Computed values

Compound, Method, Remark, Activation energy for diffusion along [001] (including any defect formation energy) [eV]
Cu self-diffusion along the Σ13 (320)[001] symmetric tilt grain boundary in fcc Cu, DFT (PBEsol), the same calculation in r2SCAN missed its lab check, 0.73